[r2SCAN] amorphous InGaZnO4 of low density (5.24 g/cm³), O atom (bonded to 1 Ga and 3 Zn; 3.16 Å from the defect) at an O vacancy with one H 2.4 Å away (charge -1; as H on metal; the missing O was bonded to 1 Ga and 2 Zn; the metals nearest to the vacant site are Zn at 1.5 Å, Ga at 1.6 Å, Zn at 1.6 Å, Zn at 3.5 Å and Ga at 3.6 Å) (remark: not checked against measurements; a learned potential made the glass; metals trap two of the electrons, and in HSE06 such forms are almost never as stable as charge +1; without the cell's charged background, about 0.2 eV higher per unit of positive charge; with the core hole its sign may differ): initial-state O 1s binding-energy shift (relative to its element's mean in the defect-free film) = 0.20 eV, initial-state O 1s binding-energy shift (relative to the same atom without the defect) = -0.08 eV
[RPBE ΔSCF on r2SCAN+rVV10 geometries] bare Ir(111), Ta atom (in C8H24N4Ta; bonded to 4 N, and to 2 Ir of the surface) of the adsorbed product of the step Ta(NMe2)5 → Ta(NMe2)4* + NMe2*, coverage 0.98 per nm² (remark: its lab check passed, but had no case like this; its calibration, in a metal, may not carry over; the product may have lower forms; less sure for a transition metal in a compound): core-level Ta 4f7/2 binding energy (from the Fermi level, calibrated to one measured line) = 23.94 eV
[HISS] interstitial H near the interface of Si3N4 on the polar faces of GaN, 2.7 Å into the amorphous Si3N4 from interface 1, the Ga face, (0001), of GaN against Si3N4, bonded to 1 N at charge +2, bonded to 1 Si at charge -1 (remark: one site in one model; one charge is only metastable; the glass itself may hold the carrier; the defect moves or rebonds away from this site; the same calculation in HSE06 missed its lab check): transition level above valence band of GaN (+2/+1) = 0.33 eV
[HSE06 (partly with r2SCAN force constants) + T-matrix and Boltzmann transport] ZnTe, point defect O_Te, charge state 0, optimized geometry with off-center O, 1E20 defects/cc, 300 K, BTE-RTA (remark: the same calculation in r2SCAN missed its lab check): phonon frequency (below which 50% of the heat is carried) = 0.88 THz, phonon mean free path (below which 50% of the heat is carried) = 210 nm
[HSE06 ΔSCF on r2SCAN+rVV10 geometries] clean (1̄11)-oriented monoclinic ZrO₂ surface, N atom (bonded to 2 C and Si) of intact adsorbed SiH3(NiPr2), coverage = 0.75/nm2 (remark: its lab check passed, but had no case like this): core-level N 1s binding energy (from the vacuum level of the adsorbate-free surface, calibrated to one measured line) = 402.99 eV
[HSE06] O vacancy holding one H in amorphous In-Ti oxide (In:Ti = 5:1), site mean, EF set to the CBM, μ values = ½E(O₂) and ½E(H₂) (remark: a learned potential made the glass; not checked against measurements; single trapped electrons weren't searched, and may be lower in hybrids; some of its traps are shallow in r2SCAN, and may ionise in a larger cell; at some sites another trap is over 1 eV lower): formation energy (charge -1) = 4.54 eV
[DD-PBE0] O-site F in amorphous Ga-Zn mixed oxide ([Ga]:[Zn] = 1:2), site: O, original coordination: 4 Zn (1.96, 1.97, 1.99, 2.00 Å) (remark: a learned potential made the glass; not checked against measurements; one site in one model): Fermi level, counted upwards from the conduction band minimum, at which the ion takes two electrons and parts into a neutral O vacancy and a distant ion (charge +1) = -0.22 eV
[PBEsol (partly with r2SCAN force constants) + T-matrix and Boltzmann transport] zinc-blende GaAs [F-43m], interstitial Ti, charge +1, 3 unpaired electrons, no free-carrier scattering, 1e20 defects/cm³ (remark: the same calculation in r2SCAN missed its lab check on dopants that give free carriers; the defect's scattering is probably a little low; leaves out scattering by the defect's spin or reorientation): lattice thermal conductivity at 300 K (with only the defect's force-constant change, as if it had no mass) = 25.0 W/(m K)
[LAK on r2SCAN geometries] a-InGaO (In:Ga = 1:1), Ga atom (bonded to 4 O at 1.81 to 1.89 Å), quenched structure 7, no defects (remark: such values missed their lab check; a learned potential made the glass): quadrupole coupling C_Q of ⁷¹Ga = 17.8 MHz
[r2SCAN on r2SCAN+rVV10 geometries] unsupported 6-cation-layer ZrO₂ (111) slab cleaved from the monoclinic P21/c phase, adsorbate-free, 1 Sr substituted for Zr and 1 O removed per 49 Å² cell, Sr one cation layer below the outermost (remark: the same calculation in r2SCAN+rVV10 missed its lab check; includes a lasting rearrangement of the host): segregation energy from the film's middle (negative if favorable) = -1.146 eV per Sr
[r2SCAN+rVV10] BMe3 adsorbed on bare monoclinic HfO2(-111), molecularly adsorbed at 0.76 per nm²: shortest bond from adsorbate C to surface Hf = 2.64 Å, shortest bond from adsorbate B to surface O = 1.59 Å, largest change in B-C bond length on adsorption = 0.073 Å, largest change in C-H bond length on adsorption = 0.017 Å
[ωB97M-V//r2SCAN+rVV10] hydroxylated α-Al₂O₃(0001) surface (15.3 bridging OH/nm²), etch step *Al + *OH + HF(g) + HF(g) → *Al-F + HF(g) + H2O(g) (HF turning OH into H2O, with a second HF as the proton's relay), in-plane supercell area: 1.37 nm2 (remark: not checked against measurements): reaction energy (from the separated reactants to the separated products, at the best site found) = -0.69 eV
[LAK on r2SCAN geometries] amorphous In-Ga-Zn oxide (In:Ga:Zn = 3:1:1), O atom (bonded to 1 In and 2 Ga; to 2 In and 2 Ga without the defect; 3.63 Å from the defect) at an O vacancy (charge 0; the missing O was bonded to 4 In; nearest metals In at 1.8 Å, In at 1.9 Å, In at 2.3 Å, In at 2.8 Å and Zn at 3.8 Å) (remark: such values missed their lab check; a learned potential made the glass; the structure isn't a minimum in HSE06; includes a lasting rearrangement of the glass; the sign means little, as η is near 1): quadrupole coupling C_Q of ¹⁷O = -3.54 MHz
[optB88-vdW//rev-vdW-DF2] reaction Al(dmap)I2* → Al(dmap)I* + I* on Al/Ni-terminated NiAl(110), dmap: 1-dimethylamino-2-propoxide (remark: the same calculation in rev-vdW-DF2 missed its lab check; the barrier may be too low, as DFT didn't follow the whole path): energy of the transition state relative to the gas-phase reactant = -1.75 eV
[DD-PBE0 on HSE06 geometries] α-quartz SiO₂, (Hf_Si + Liᵢ) complex, charge 0, spin 1/2, about C2 symmetry, nucleus: Li with 4 O at 1.82 to 1.98 Å and 1 Si at 2.57 Å, part of the defect, 2.9 Å from the atom with the most spin (remark: this charge is never the stable one): isotropic ⁷Li hyperfine coupling a = 8.63 MHz, axial ⁷Li hyperfine coupling b (A∥ = a + 2b) = 0.73 MHz, quadrupole coupling eQVzz/h of ⁷Li = -0.14 MHz, net spin on the atom (in its Voronoi cell) = 0.006 electrons
[a mean-field microkinetic model on rev-vdW-DF2 (worse than guessing on published processes)] thermal ALD of Ni on Ni(111) from NiCl2, then (CH3)3CNH2, doses: 10 Pa for 2 s then 100 Pa for 10 s, with 5 s purges (remark: this model missed its lab check; growth may be false or begin too cold, as the functionals may put it too far downhill; no growth of Ni): net Ni growth per cycle (300 °C) = 0.053 atoms/nm²